Calculated properties

| Crystal | Space group | System | Method | Remark | Result |
|---|---|---|---|---|---|
| BaCa2Mg2In2 | R-3m | - | DFT-PBEsol | - | density of states within about 0.4 eV of the Fermi level 0.680 states/eV per atom |
| Cd4FeOTeSe3 | P1 | - | SevenNet-l3i5 (machine-learned potential) | - | volume 26.4 Å³ per atom |
| pyrite-type cadmium peroxide | - | - | DFT-HSE06 | - | calculated band gap 3.07 eV |
| Cd3Pb2Sn3S8 | Pmm2 | - | DFT-r2SCAN | - | energy of mixing from Pb5Sn3S8 and Cd5Sn3S8 in the Pmm2 structure 31.25 meV/atom |
| Pt4Cu | I4/m | (110) surface, 4.3 Å film | MEAM (force field) | - | surface energy 2.38 J/m² |
| HfNb2WN2 | P4mm | C_N (next to 4 Hf, 1 Nb and 1 W), substitution level 1/8 | DFT-PBEsol | - | substitution energy 1.78 eV |
| TiNi4P2 | P42/mnm | As_P, substitution level 1/8 | DFT-r2SCAN | - | substitution energy 1.06 eV |
| ZrBrCl | - | sheet | r2SCAN+rVV10+SOC | doubtful | ionization energy 4.18 eV |
| CaAuBi2 | I4/mmm | - | PET-OMAD-S (machine-learned potential) | - | formation energy -0.50 eV per atom |
| TaMoN | P4/nmm | Ag_Ta, substitution level 1/8 | DFT-r2SCAN | - | substitution energy 4.15 eV |
| AgC2S2O6F6 (silver(II) triflate) | P-1 | isolated sheet, 1 ML | DFT (LDA) | doubtful: it includes the strain energy of another functional's geometry | formation energy -1.41 eV per atom |
| Ba3CaPt6Cu2 | R3m | - | SevenNet-0 (machine-learned potential) | - | formation energy -0.65 eV per atom |
| In4AlN5(010) | Cm | 5.1 Å thick layer | DFT-HSE06 | - | mean distance to the nearest neighbour 1.981 Å; distance between the film's outermost nuclei 3.630 Å; shortest distance between two atoms 1.791 Å |
| KIrF6 (potassium hexafluoroiridate(V)) | - | slab model of the (11-20) surface, approximately 8 Å thick, indexed in the ordered unit cell, with Br on the outermost F sites | DFT-HSE06 | doubtful: the cells may be in different spin or electronic states, so their differences needn't come from the stated change | calculated smallest direct gap 0.924 eV |
| BaMg2Ag2Ga2 | R-3m | - | optPBE-vdW | - | calculated band gap 0.00 eV |
| Ca2Rh3Zn | R-3m | neutral Ca-on-Zn antisite, 24-atom cell | r2SCAN+SOC | - | density of states within about 0.4 eV of the Fermi level 0.738 states/eV per atom |
| YPd2Al3 | P6/mmm | neutral Pd-on-Al antisite, 54-atom cell, from the pure elements | DFT-r2SCAN | doubtful | formation energy 0.17 eV |
| Ni2B (dinickel boride) | I4/mcm | Mn_Ni, substitution level 1/16 | DFT (LDA) | - | density of states within about 0.4 eV of the Fermi level 0.661 states/eV per atom; spin polarisation near the Fermi level -2.68 %; net spin moment of the cell 3.049 μB; largest spin moment on one atom 2.331 μB |
| sillimanite (Al2SiO5) | - | Mn_Al (6-fold site), substitution level 1/8 | DFT-HSE06 | - | lattice constant a 7.802 Å; lattice constant b 5.777 Å; lattice constant c 7.537 Å; mean distance from the doped site to its 6 nearest neighbours 2.000 Å; change in volume per atom 2.193 % |
| WMoS2Te2 | - | Cl_S (next to 1 Mo and 2 W) in a sheet, substitution level 1/12 | DFT-PBEsol | - | calculated widest gap near the Fermi level 1.141 eV; calculated gap between filled and empty levels 0.000 eV |
| MgGeN2 | I-42d | (110) surface, 6.6 Å film | rev-vdW-DF2 | doubtful: it includes the strain energy of another functional's geometry | surface energy 1.96 J/m² |
| MnPdP | P4/nmm | neutral V_P, 24-site supercell | DFT-r2SCAN | - | mean outward shift of the defect site's first shell of neighbours -0.026 Å; largest shift of a host atom 0.042 Å |
| Sr2Ir2CuSi3(010) | Amm2 | 6.3 Å thick layer | DFT-r2SCAN | - | density of states within about 0.2 eV of the Fermi level 0.553 states/eV per atom |
| Zr5CoSb3 | P63/mcm | - | DFT-r2SCAN | - | lattice constant a 8.626 Å; lattice constant c 5.774 Å |
| NbW2Ta | Immm | - | DFT-HSE06 | - | calculated band gap 0.00 eV |
| ScPdZn4 | F-43m | neutral Sc_Zn, 24-atom host supercell, chemical potentials taken from the elemental phases | DFT-HSE06 | doubtful: it includes the strain energy of another functional's geometry | formation energy 1.26 eV |
| KScTe2 | Cmcm | - | DFT-r2SCAN | - | volume 32.7 Å³ per atom |
| HfTi3Pt6Ni6 | Fmm2 | - | BEEF-vdW | doubtful: it includes the strain energy of another functional's geometry | energy of mixing from Ti2Pt3Ni3 and Hf2Pt3Ni3 in the Pmmm structure 5.878 meV/atom |
| CsRb2I3Br6 | C2/m | - | DFT-HSE06 | - | energy of mixing from CsIBr2 and RbIBr2 in the R-3m structure 0.723 meV/atom |
| IrNi2 | I4/mmm | Pt_Ir, 20% Pt substitution | OFR2 | doubtful | net spin moment of the cell 3.923 μB; largest spin moment on one atom 0.335 μB |
| Zr2Ge | - | slab model of the (101) surface, ca. 10 Å thick | DFT (LDA) | - | density of states within about 0.2 eV of the Fermi level 0.817 states/eV per atom |
| Nb2SnPb3 | Fdd2 | - | DFT-PBEsol | - | density of states within about 0.4 eV of the Fermi level 0.559 states/eV per atom; shear modulus (Hill average) 46.69 GPa; Young's modulus (Hill average) 120.7 GPa; highest zone-centre vibration of the computed cell 215.6 cm⁻¹; energy of mixing from NbSn2 and NbPb2 in the Fddd structure 7.990 meV/atom; Poisson's ratio (Hill average) 0.293 |